Simulation summary

Formula & Symmetry & Case & Method & Remark & Result \\
\hline
amorphous Ga-Zn mixed oxide with a molar Ga-to-Zn ratio of 5:1 & - & Ga atom (neighbours O at 1.82, 1.84, 1.89 and 1.90 Å; nearest metal Ga at 3.06 Å; 2.35 Å from the defect) at interstitial H (charge +1; as a hydroxyl; nearest metals Ga at 2.4 Å, Ga at 2.5 Å, Ga at 2.7 Å, Ga at 3.1 Å and Ga at 3.4 Å) & HSE06 ΔSCF on r2SCAN geometries & not checked against measurements; a learned potential made the glass; includes a lasting rearrangement of the glass; without the cell's charged background, about 0.2 eV higher per unit of positive charge & Ga 2p chemical shift in binding energy, referenced to the average of all Ga sites in the defect-free film 0.62 eV \\
gaseous Ru(allyl)(cod) & - & name: (allyl)(1,5-cyclooctadiene)ruthenium & G0W0@ωB97X-D3(BJ)//ωB97X-D3(BJ) & not checked against measurements & negative of the energy of occupied level 1 relative to vacuum, counted from the highest, degenerate levels grouped 6.8 eV; negative of the energy of occupied level 2 relative to vacuum, counted from the highest, degenerate levels grouped 7.3 eV; negative of the energy of occupied level 3 relative to vacuum, counted from the highest, degenerate levels grouped 7.4 eV; negative of the energy of occupied level 4 relative to vacuum, counted from the highest, degenerate levels grouped 7.7 eV; negative of the energy of occupied level 5 relative to vacuum, counted from the highest, degenerate levels grouped 7.8 eV; negative of the energy of occupied level 6 relative to vacuum, counted from the highest, degenerate levels grouped 8.0 eV \\
4H-carborundum & P63mc, no. 186 & Cr in an interstitial position, 4H polytype, charge +1, 1 unpaired electron, no free-carrier scattering, averaged over directions & HSE06 (partly with r2SCAN force constants) + T-matrix and Boltzmann transport & the same calculation in r2SCAN missed its lab check on dopants that give free carriers; the defect's scattering is probably a little low; leaves out scattering by the defect's spin or reorientation & defect concentration giving Δκ_L/κ_L,0 = −10% at 300 K 7.5e+18 cm^-3; defect concentration giving Δκ_L/κ_L,0 = −50% at 300 K 1.1e+20 cm^-3 \\
NbAl3 & I4/mmm & Au migration by the vacancy mechanism, on Al's site, paired with a vacancy of Al, rich limits set by the pure elements or spontaneous vacancies, ignoring other compounds & optB86b-vdW on r2SCAN geometries & the same calculation in r2SCAN missed its lab check; diffusion in real samples may be far faster & activation energy of diffusion with equilibrium vacancies, Nb-rich 3.30 eV; activation energy of diffusion with equilibrium vacancies, Al-rich 3.86 eV \\
gas-phase reaction Li(OAc) → Li + OAc & - & - & a collision-limit estimate on CCSD(T)//PBE0-D3(BJ) & not checked against measurements; the program warned about an electronic state & log10 of an upper bound on the high-pressure rate constant in s⁻¹ at 200 °C -39.6; log10 of an upper bound on the high-pressure rate constant in s⁻¹ at 300 °C -29.8; log10 of an upper bound on the high-pressure rate constant in s⁻¹ at 400 °C -22.9 \\
AlN(0001), with OH on three in four of the top Al atoms and H2O on the rest & - & surface O atom (bonded to 2 H and Al; donating an H bond to Cl, donating an H bond to O; level with the adsorbate-free surface's top heavy atom) beside intact adsorbed ZrCl4, coverage 1.00 per nm² & r2SCAN+rVV10 & the slab has an unscreened polarization field; the surface is metastable, as it has a lower form; partly dissociated, with a bond stretched by over 18%; a bond of the surface opens & minimum bond distance r_min(O–H) 0.99 Å; maximum bond distance r_max(O–H) 1.03 Å; d(O–Al) 1.83 Å; H···O hydrogen-bond length (as donor) 1.53 Å; H···Cl hydrogen-bond length (as donor) 2.07 Å \\
clean Ir(111) & - & band of the symmetric Pt-C stretch of CH3 bonded to Pt (one mode per cell) at the reacting site after the step Pt(MeCp)Me3 → Pt(MeCp)Me2* + Me*, 1.0 nm² cell & rev-vdW-DF2 & other bonds also changed, which the equation doesn't show; the product may have lower forms & mean bond length ⟨r⟩ of the stretching bonds 2.103 Å \\
rhombohedral lanthanum aluminum oxide & - & defect pair of H in an interstitial position and a Si substitutional on Al, in its lowest form at each charge & HSE06 & rough, as the host's stress is far from linear; not checked against measurements & change in defect formation energy at -1.5% volumetric strain under hydrostatic deformation, charge state 0 66 meV; change in defect formation energy at +1.5% volumetric strain under hydrostatic deformation, charge state 0 -75 meV; change in defect formation energy at +2% biaxial strain in the (001) plane for charge state 0 -274 meV; change in defect formation energy at -1% strain under uniaxial stress along [100] for charge state 0, most favorable orientation -77 meV \\